Calculated properties

| formula | symmetry | case | method | remark | result |
|---|---|---|---|---|---|
| Sb4O2S2TeSe | Cm | - | MS-B86bl | doubtful | hole mass (harmonic mean over directions) 0.356 m_e |
| TiZnBaSe₄ (101) surface | P4/nbm | 9.6 Å film | r2SCAN+D3(BJ)+SOC | doubtful: it includes the strain energy of another functional's geometry | surface energy 0.6 J/m2 |
| GaHf₃N | Cmcm | - | PBEsol | without LO-TO splitting | highest zone-center phonon 557 cm-1 |
| AlAgS₂O₈ | C2/m | - | LDA | doubtful | hole mass (harmonic mean over directions) 3.383 m_e |
| CaOBr | C2/m | 2D sheet, 2 layers | r2SCAN+D3(BJ) | - | hole mass (harmonic mean over directions) 0.867 m_e |
| ordered Sn₀.₂₅Ge₀.₅₆₂₅Si₀.₁₈₇₅ | P1 | - | r2SCAN | - | calculated gap between filled and empty levels 0.053 eV |
| Co₃Si (001) surface | Cmcm | 7.3 Å film | HSE06 | doubtful: the cells may be in different spin or electronic states, so their differences needn't come from the stated change | magnetic moment 1.3 μB/atom |
| NbSn2 | I4/mcm | (100) surface, 10.3 Å film | r2SCAN+rVV10 | doubtful: it includes the strain energy of another functional's geometry | surface energy 1.8 J/m2 |
| Zn2SiO4-V | Imma | Pb substituting for Zn (site 3 of 3), 1 in 8 | r2SCAN-L | doubtful: it includes the strain energy of another functional's geometry | substitution energy 2.4 eV |
| Mg₆YLa | P4/mmm | - | GAM | - | formation energy -0.1 eV/atom |
| Ga₂CoRu | Fm3̄m | - | r2SCAN+rVV10 | - | formation energy -0.3 eV/atom |
| tellurium disulfide | C2 | 2D sheet, 4 layers | r2SCAN+D4 | - | electron affinity 3.9 eV |
| HfRuPtSi2 | I-4m2 | (100) surface, 3.9 Å film | HSE06 | - | calculated band gap 0.0 eV |
| BaPb2SrO4 | Cmmm | - | r2SCAN+rVV10 | doubtful: the cell and its end members may not have kept one structure | energy of mixing from Ba3SrO4 and Pb3SrO4 in the Cmmm structure -28.43 meV/atom |
| Ag₄Au₇Pd | P1̄ | neutral Pd on the Ag site (next to 3 Ag, 8 Au and 1 Pd), 24-atom cell | r2SCAN | - | mean outward shift of the defect site's first shell of neighbours -0.013 Å; largest shift of a host atom 0.023 Å |
| Ti2GeN | R-3m | - | vdW-DF2 | - | density of states within about 0.2 eV of the Fermi level 0.662 states/eV per atom; mean Fermi velocity 3.801 10⁵ m/s |
| Ca3La4 | - | (101) film, about 11 Å thick ({771} on the underlying cubic axes) | HSE06 | doubtful: this k-mesh is coarse for a metal | work function 2.9 eV |
| InPt₂Ba (101̄0) surface | P6₃/mmc | 4.0 Å film | r2SCAN | - | surface energy 1.1 J/m2 |
| Zr₄Mg₃ | P6₃/m | neutral vacancy on the Zr sublattice (next to 3 Mg and 9 Zr), 28-atom cell | revTPSS | - | density of states within about 0.4 eV of the Fermi level 0.953 states/eV per atom |
| In₈Mg (001) surface | I4/mmm | 4.9 Å film | r2SCAN+SOC | - | surface energy 0.4 J/m2 |
| Sn₃Pb₂Cd₃S₈ | Pmm2 | - | r2SCAN | - | density 5.988 g/cm³; mean distance to the nearest neighbour 2.772 Å; lattice constant a 4.045 Å; lattice constant b 11.50 Å; lattice constant c 8.134 Å; mean distance from Pb to its 6 nearest neighbours 2.903 Å |
| L21 GaCo₂Ta | - | - | WC | - | magnetic moment 0.5 μB/atom |
| SnIn₂S (110) surface | I4̄2d | 8.8 Å film | r2SCAN+D3(BJ)-ATM | - | surface energy 0.5 J/m2 |
| Sn₂Al₃CoSc₃ | P31m | neutral C interstitial, 27-atom cell | r2SCAN | - | largest shift of a host atom 0.258 Å |
| ordered WSe₀.₂₅S₀.₅Te₁.₂₅ | Cm | - | rev-vdW-DF2 | - | electron effective mass 0.47 m_e |
| ordered Mg₀.₂₅Cd₀.₅Hg₀.₂₅Te | I4̄2m | - | r2SCAN50 | - | calculated widest gap near the Fermi level 3.629 eV; calculated gap between filled and empty levels 3.629 eV |
| SnIn₁₂Ca₃ | P4/mmm | Tl dopant on an In site (site 1 of 5), 1 in 24 | r2SCAN+SOC | - | density of states within about 0.4 eV of the Fermi level 0.454 states/eV per atom |
| TlNa₂PS₄ (100) surface | I4̄2m | 14.1 Å film | HSE06 | - | ionization potential 6.3 eV |
| ordered Ge₁.₅Si₃.₅C | Cm | neutral vacancy on the Ge sublattice (next to 4 Si), 36-atom cell, from the pure elements | LDA | doubtful: it includes the strain energy of another functional's geometry | formation energy 2.5 eV |
| ordered Zr₁.₅Ti₀.₅TaGe₂ | Amm2 | - | r2SCAN | - | formation energy -0.7 eV/atom |
| scheelite-type hafnium germanate | - | Re dopant on a Hf site, 1 in 10 | PBEsol | doubtful: two programs disagree under PBEsol | substitution energy 9.2 eV |
| CoC₄N₂H₄Cl₂ | - | 2D sheet | r2SCAN | - | lattice constant a 3.537 Å; lattice constant b 7.014 Å; height between the outermost atoms 4.120 Å |